PET-OMat-S (machine-learned potential) run on V7Cu [I4/mmm] finished: cell volume per atom = 13.3 Å³/atom
optB88-vdW run on Zr2N [I41/amd] (remark: doubtful: it includes the strain energy of another functional's geometry) finished: formation energy from the elements = -1.43 eV atom⁻¹